DFT results

crystal & space group & system & method & remark & result \\
\hline
diamond (carbon) & - & point defect Se$_{\mathrm{C}}$, total magnetic moment 0 μB for q = 0 and 1 μB for q = -1, metastable configuration at q = 0 & HISS & such values missed their lab check & E(q = 0, R$_{eq}$ of q = -1) − E(q = 0, R$_{eq}$ of q = 0) 0.44 eV; HR factor, q = 0, starting at the q = -1 geometry 5.5; effective phonon frequency ħΩ for charge state 0 in the 0/-1 configuration coordinate diagram 79 meV; E(q = -1, R$_{eq}$ of q = 0) − E(q = -1, R$_{eq}$ of q = -1) 0.25 eV; HR factor, q = -1, starting at the q = 0 geometry 4.2; effective phonon frequency ħΩ for charge state -1 in the 0/-1 configuration coordinate diagram 59 meV \\
non-crystalline In–Ga–Zn oxide with [In]:[Ga]:[Zn] = 3:1:1 & - & In atom (neighbours O at 2.14, 2.17, 2.25, 2.25 and 2.28 Å; H at 1.84 Å; nearest metal Ga at 3.02 Å; 1.84 Å from the defect) at an O vacancy holding two H (charge +2; as one H on metal and a hydroxyl; the missing O was bonded to 4 In; nearest metals In at 2.1 Å, In at 2.5 Å, In at 2.6 Å, In at 3.1 Å and In at 3.7 Å) & DFT-r2SCAN & not checked against measurements; a learned potential made the glass; without the cell's charged background, about 0.2 eV higher per unit of positive charge; with the core hole its sign may differ & initial-state contribution to the In 1s binding energy shift from the average over In atoms in the defect-free film 0.08 eV; initial-state ΔBE(In 1s) vs. the same atom without the defect 0.04 eV \\
As-vacancy defect near the interface of pseudomorphically strained In$_{0.5}$Ga$_{0.5}$As on InP(001) & - & 9.6 Å from interface 2 on the In$_{0.5}$Ga$_{0.5}$As side, at a site with 2 Ga and 2 In nearest neighbours & TASK & one site in one model; the defect moves or rebonds away from this site; not converged with the cell's size; the same calculation in HSE06 missed its lab check & disproportionation energy U_eff for 2 D^q → D^(q+1) + D^(q−1), q = -2 -0.16 eV \\
Ti$_{2}$AlC & P6$_{3}$/mmc & Fe diffusion by exchange with a vacancy, substitutional on the Al site, paired with V_Al & optB86b-vdW on r2SCAN geometries & the same calculation in r2SCAN missed its lab check & activation energy of diffusion at a fixed vacancy concentration 0.69 eV \\
beta-Ga2O3 & C2/m & Mg on Ga's site next to S on O's site, charge 0, spin 1/2, on the O site with 3 Ga at a mean 1.91 Å and the Ga site with 6 O at a mean 2.00 Å, about C1 symmetry, nucleus: S with 2 Ga at 2.21 to 2.33 Å, 1 O at 2.49 Å and 1 Mg at 2.55 Å, part of the defect and with the most spin & DD-PBE0 on HSE06 geometries & this charge is never the stable one & ³³S NQCC -31.4 MHz; atomic spin population (Voronoi partitioning) 0.608 electrons \\
aqueous scission of the Si-Si bond in SiF$_{2}$-Si by OH⁻ together with N(CH$_{3}$)$_{4}$⁺ on the edge of a 10-atom silicon cage terminated with H, a cluster model of Si (100) & - & with 3 extra waters treated explicitly, 1 mol L⁻¹ preassembled etchant, via an associative path other than the lowest path identified & PBE0-D3(BJ)/SMD//B3LYP-D4 & this method missed its lab check; rough, as a constrained structure stands in for a saddle & Gibbs energy of activation at 25 °C taken as the largest increase from the reactants or any preceding minimum 47.2 kJ mol⁻¹ \\
bare monoclinic HfO2(001) & - & ordered monolayer of the phosphonic acid C11H23O3P (R-PO(OH)2 → RPO3H* + H*, R = undec-10-enyl, H* on a surface anion), 3.79 molecules per nm², 1 per cell & r2SCAN+rVV10 on rev-vdW-DF2 geometries & not checked against measurements; the surface may rebuild to a lower form; includes a rearrangement of the surface & reaction energy per molecule relative to the uncoated surface and gas-phase molecules (negative = favorable) -4.64 eV \\
fcc Rh Σ5 (001) twist grain boundary containing Sn & - & 0.72 nm² per solute atom & RPBE & only its sign in r2SCAN was checked against measurements & Rice-Wang ΔW$_{sep}$ per solute, most favorable free-surface site on either side of the fracture (< 0 embrittling) -0.81 eV \\
gas-phase ligand exchange CrO$_{2}$Cl$_{2}$ + (CH$_{3}$)$_{3}$CNH$_{2}$ → CrO$_{2}$((CH$_{3}$)$_{3}$CNH)Cl + HCl & - & - & ωB97M-V//ωB97X-D3(BJ) & this method missed its lab check on transition metals' reaction enthalpies & H(products) − H(reactants) at 298 K -12.8 kJ mol⁻¹; reaction free energy ΔG at 100 °C and 1 bar -2.6 kJ mol⁻¹; reaction free energy ΔG at 200 °C and 1 bar 0.5 kJ mol⁻¹; reaction free energy ΔG at 300 °C and 1 bar 3.6 kJ mol⁻¹; reaction free energy ΔG at 400 °C and 1 bar 6.7 kJ mol⁻¹ \\
non-crystalline Ga-Zn oxide of metal composition Ga:Zn = 1:2 & - & Ga atom (bonded to 4 O; 3.12 Å from the defect) at an O vacancy (charge +2; the missing O was bonded to 1 Ga and 3 Zn; nearest metals Zn at 2.1 Å, Zn at 2.3 Å, Zn at 2.5 Å, Ga at 3.1 Å and Zn at 3.3 Å) & DFT-r2SCAN & such values missed their lab check; a learned potential made the glass; includes a lasting rearrangement of the glass & C_Q(⁷¹Ga) 36.7 MHz; asymmetry η$_{Q}$ of the quadrupole coupling tensor 0.49 \\
single Na atom adsorbed on clean GaN(10$\bar{1}$0) & - & - & transition-state theory on PBEsol & the same calculation in r2SCAN+rVV10 missed its lab check on barriers; the prefactor is assumed, and may be tenfold off & hopping rate per path in the easiest direction at 25 °C 1.3e+11 s⁻¹; hopping rate per path in the easiest direction at 100 °C 3.6e+11 s⁻¹ \\
homogeneous gas-phase protolytic reaction between Mo(NH$_{2}$)$_{2}$Cl$_{2}$ and NH$_{3}$ producing Mo(NH$_{2}$)$_{3}$Cl and HCl & - & - & ωB97M-V//ωB97X-D3(BJ) & this method missed its lab check on transition metals' reaction enthalpies & H(products) − H(reactants) at 298 K 70.9 kJ mol⁻¹; reaction free energy ΔG at 100 °C and 1 bar 73.2 kJ mol⁻¹; reaction free energy ΔG at 200 °C and 1 bar 73.4 kJ mol⁻¹; reaction free energy ΔG at 300 °C and 1 bar 73.3 kJ mol⁻¹; reaction free energy ΔG at 400 °C and 1 bar 73.0 kJ mol⁻¹ \\